DFT results

r2SCAN+SOC predicts that C8H18N12 (P-1) has an electronic band gap at the r2SCAN+SOC level of 3.91 eV.
r2SCAN+SOC gives LaSCl (P21/c) an electronic band gap at the r2SCAN+SOC level of 3.28 eV.